## CdVPd2 (P4/mmm), on the lattice of MgVPd2
r²SCAN results
mean distance to the nearest neighbour: 2.677 Å
mean distance from the Cd site to its 12 nearest neighbours: 2.820 Å

## Ca2SnTe3 (Immm, No. 71), uniaxial [010] strain of +2%, laterally clamped
r²SCAN results
mean distance to the nearest neighbour: 3.200 Å
shortest distance from Sn to its first shell of neighbours: 3.211 Å
longest distance from Sn to its first shell of neighbours: 3.256 Å

## GeO2 (germanium oxide) (Pna21, No. 33)
r²SCAN results
remark: doubtful: two programs disagree under PBEsol
mean distance to the nearest neighbour: 1.746 Å
lattice constant b: 7.108 Å
mean distance from the Ge site to its 4 nearest neighbours: 1.749 Å

## In3Ga3P4Sb2 (P3m1, No. 156), keeping the In3Ga3As4Sb2 lattice
r²SCAN results
mean distance to the nearest neighbour: 2.552 Å
mean distance from the P site to its 4 nearest neighbours: 2.570 Å